Computed values

initially unpassivated copper (110) surface with bromine adsorbed to an areal density of 16.7 atoms/nm², reaction Br(g) → Br(surface), 0.72 nm² cell by r²SCAN+rVV10 (remark: this method missed its lab check; a rebuilt layer, which a real surface needn't reach) -> mean ΔE_rxn from zero up to this coverage -2.64 eV
AlN(10-10), with one NH2 on each top Al and one H on each top N, after replacing 1.1 NH2 per nm² by Cl, reaction NH2(surface) + 1/2 Cl2(g) → Cl(surface) + 1/2 N2(g) + H2(g), 0.93 nm² cell by RPBE//r²SCAN+rVV10 (remark: not checked against measurements) -> mean ΔE_rxn from zero up to this coverage -1.09 eV